Simulation summary

tetragonal FeGe (space group No. 139) | r²SCAN with spin–orbit coupling | magnetic anisotropy constant K: -0.80 MJ/m³ | E_MCA: -0.15 meV per magnetic atom
Co2Pt (space group C2/m) | r²SCAN with spin–orbit coupling | magnetic anisotropy constant K: 3.16 MJ/m³ | E_MCA: 0.37 meV per magnetic atom | anisotropy field: 5.8 T | dimensionless magnetic hardness (κ): 1.47 | theoretical (BH)_max: 367 kJ/m³